DFT results

formula, space group, functional, a-axis lattice constant [Å], b-axis lattice constant [Å], c [Å], crystal density [g/cm3], nearest-neighbor distance averaged over all atoms [Å]
Cs2SnBrCl3I2, Fmm2, DFT-HSE06, 10.82, 11.38, 11.50, 3.869, 2.890